DFT results

Crystal & Space group & Case & Theory & Remark & Result \\
\hline
ZnInGaO4 & R3m & Cr on Ga's site & hybrid DFT (HSE06) & less sure for a partly filled d or f shell; the host's gap may be too narrow; this method missed its lab check & transition level above valence band (+1/0) 1.59 eV; transition level below conduction band (+1/0) 1.44 eV \\
α-cristobalite SiO2(101) with 4.9 single silanols per nm² & - & Si atom (in a molecule with no bond to the surface; bonded to 4 O) of intact adsorbed Si(OEt)4, coverage 0.61 per nm² & PBEsol ΔSCF on r2SCAN+rVV10 geometries & not checked against measurements & core-level Si 2p3/2 binding-energy shift (relative to Si bonded to 4 O in gaseous Si(OEt)4) 0.84 eV \\